LaGdRu₆C₂ (space group Fm-3m, #225) by r²SCAN => ρ_calc 10.53 g/cm^3, cohesion energy 6.20 eV per atom, density of states at the Fermi energy 0.48 per eV per atom
VMn (space group Pm-3m) by r²SCAN => calculated bandgap energy 0.00 eV
MnCl2 (space group P2/m) by GGA-PBE => ρ_calc 3.04 g/cm^3, E_hull (compound itself excluded from the hull) 22 meV per atom, cohesion energy 3.35 eV per atom [lab value: MnCl2 (R-3m): cohesive energy = 3.5 eV per atom (heats of formation); MnCl2 (scacchite, R-3m): density = 2.977 g/cm³ (given as specific gravity)]
NaTl2BiF6 (space group R-3) by r2SCAN+rVV10 => magnetic moment per atom 0.00 Bohr magnetons per atom